First-principles data

[r2SCAN, harmonic] HfZr7 (Immm): lowest optical phonon frequency ω_opt(Γ) in r2SCAN (< 0 if imaginary) = 72 cm^-1, highest Γ-point phonon frequency without LO-TO splitting (r2SCAN) = 170 cm^-1, lowest cell-doubling phonon frequency (r2SCAN, negative if imaginary) = 42 cm^-1, frequency of the leading phonon instability in r²SCAN (negative, 0 if no mode is unstable) = 0 cm^-1, upper limit of the r2SCAN phonon spectrum = 211 cm^-1, mode-averaged phonon frequency ω_avg from the r2SCAN meta-GGA = 125 cm^-1